With DFT (PBEsol), we obtain for Ca<sub>5</sub>Sr<sub>3</sub>As<sub>4</sub> (C2, monoclinic) (+2.25% shear strain between [010] and [001]) a lowest optical phonon at the zone centre (negative if imaginary) of 30.26 cm⁻¹. Calculations on AlPSe<sub>4</sub> (I-4, tetragonal) with r2SCAN meta-GGA yield a mean electron effective mass of 0.66 electron masses.